Simulation summary

With r2SCAN+rVV10, we obtain for tetragonal (P4mm) PbZr0.5Ti0.5O3(001) sandwiched between short-circuited Pt(001) electrodes (17 cation planes thick, ending in (Zr,Ti)O2, ordered alloy, fcc Pt strained to fit the film, abrupt single-domain model) (remark: not checked against measurements) an out-of-plane electric field in the film (negative when opposite to the polarization) of -1.2 MV/cm. Calculations on a shorted capacitor of polar (Pca21) Hf0.5Zr0.5O2 (001) between Rh(001) electrodes (8 cation planes thick, ordered alloy, fcc Rh strained to fit the film, abrupt single-domain model, polarization counted from cubic fluorite) with TASK on r2SCAN+rVV10 geometries (remark: not checked against measurements; the electrode is strained by up to 6.2%; an electrode reconstructed) yield an out-of-plane electric field in the film (negative when opposite to the polarization) of 2.5 MV/cm. Calculations on a shorted capacitor of wurtzite Al0.67Sc0.33N (0001) on Ti-ended TiN(111) and under Al(111) (8 cation planes thick, ordered alloy with zigzag chains of the rarer cation, rock-salt TiN and fcc Al strained to fit the film, abrupt single-domain model, polarized toward the top interface) with r2SCAN+rVV10 (remark: not checked against measurements; the bottom electrode is strained by up to 5.6%) yield an out-of-plane electric field in the film (negative when opposite to the polarization) of 2.8 MV/cm. With RPBE on r2SCAN+rVV10 geometries, we obtain for a short-circuited SrRuO3/BaTiO3/SrRuO3 (001) capacitor with a tetragonal P4mm film and RuO2-terminated electrodes (17 cation planes with BaO outermost, ε_biaxial = -3%, SrRuO3 (Pm-3m perovskite) strained to the film's in-plane cell, sharp-interface monodomain model) (remark: not checked against measurements; sensitive to the k-mesh; sensitive to spin; carriers spilled into the film in r2SCAN+rVV10, so barriers and fields reflect a pinned band edge, not the interface) an out-of-plane electric field in the film (negative when opposite to the polarization) of -3.9 MV/cm. With LDA on r2SCAN+rVV10 geometries, we obtain for a short-circuited capacitor of tetragonal P4mm PbTiO3(001) with Rh-terminated RhAl(001) electrodes (PbO-terminated film of 17 cation planes, RhAl electrodes (CsCl structure) coherently strained to the film, sharp interfaces, monodomain) (remark: not checked against measurements; the electrode is strained by up to 7.8%) an out-of-plane electric field in the film (negative when opposite to the polarization) of -0.9 MV/cm. Calculations on (001)-oriented o-Hf0.5Zr0.5O2 (Pca2_1) between two shorted SrVO3(001) electrodes terminated by SrO planes (8 cation planes thick, ordered alloy, cubic perovskite SrVO3 strained to fit the film, abrupt single-domain model, polarization counted from cubic fluorite) with PBEsol on r2SCAN+rVV10 geometries (remark: not checked against measurements; the electrode is strained by up to 6.8%; sensitive to spin) yield an out-of-plane electric field in the film (negative when opposite to the polarization) of 2.0 MV/cm. With TASK on r2SCAN+rVV10 geometries, we obtain for a wurtzite-phase Al0.67Sc0.33N (0001) layer between two grounded Ti-terminated TiN (111) contacts (8 cation planes thick, ordered alloy with zigzag chains of the rarer cation, rock-salt TiN strained to fit the film, abrupt single-domain model, with 1/3 N removed for each outermost cation at its top interface, polarized toward the top interface) (remark: not checked against measurements; the electrode is strained by up to 5.6%) an out-of-plane electric field in the film (negative when opposite to the polarization) of 0.1 MV/cm. Calculations on a wurtzite-phase Al0.67Sc0.33N(0001) layer between two aluminum (111) contacts held at the same potential (8 cation planes thick, ordered alloy with zigzag chains of the rarer cation, fcc Al strained to fit the film, abrupt single-domain model, with 1/3 F added for each outermost cation at its top interface, polarized toward the top interface) with LDA on r2SCAN+rVV10 geometries (remark: not checked against measurements; an electrode reconstructed) yield an out-of-plane electric field in the film (negative when opposite to the polarization) of -0.6 MV/cm. Calculations on wurtzite Al0.67Sc0.33N(0001) sandwiched between short-circuited Ti-terminated TiB2(0001) electrodes (thickness 8 cation layers, zigzag-chain ordering of the minority cation, TiB2 in the AlB2 structure strained to the film's in-plane lattice, single domain, abrupt interfaces) with self-consistent HSE06 on r2SCAN+rVV10 geometries (remark: not checked against measurements; the electrode is strained by up to 6.8%; sensitive to spin; a hybrid is unreliable in the metal) yield an out-of-plane electric field in the film (negative when opposite to the polarization) of 7.5 MV/cm. Calculations on a shorted capacitor of polar (Pca21) Hf0.5Zr0.5O2 (111) between Ti(0001) electrodes (6 cation planes thick, ordered alloy, hcp Ti strained to fit the film, abrupt single-domain model, polarization counted from cubic fluorite) with r2SCAN+rVV10 (remark: not checked against measurements; the electrode is strained by up to 7.9%; an electrode reconstructed) yield an out-of-plane electric field in the film (negative when opposite to the polarization) of 0.9 MV/cm. With r2SCAN+rVV10, we obtain for a shorted capacitor of polar (Pca21) Hf0.5Zr0.5O2 (001) between W(110) electrodes (8 cation planes thick, ordered alloy, bcc W strained to fit the film, abrupt single-domain model, polarization counted from cubic fluorite, with 1/2 H added for each outermost cation at its top interface, polarized toward the top interface) (remark: not checked against measurements) an out-of-plane electric field in the film (negative when opposite to the polarization) of 0.9 MV/cm. Calculations on a wurtzite-phase AlN(0001) layer between two tungsten (110) contacts held at the same potential (t_FE = 10 cation layers, W (bcc) strained to the FE, abrupt interfaces, single domain) with TASK on r2SCAN+rVV10 geometries (remark: not checked against measurements) yield an out-of-plane electric field in the film (negative when opposite to the polarization) of 4.1 MV/cm.